Simulation summary

LuRbO2 (space group P63/mmc, No. 194) was studied in r²SCAN, where its distance to the next valence band equals 0.00 eV. Within r2SCAN+U, KUO2(CO3) (space group P63/mmc) is found to have an electron density of states mass of 43 m_e, an effective density of conduction states at 300 K of 7e+21 per cm³, a distance to the next conduction band of its spin of 0.00 eV, a hole density of states mass of 34 m_e, an effective density of valence states at 300 K of 4.9e+21 per cm³ and a distance to the next valence band of its spin of 0.00 eV.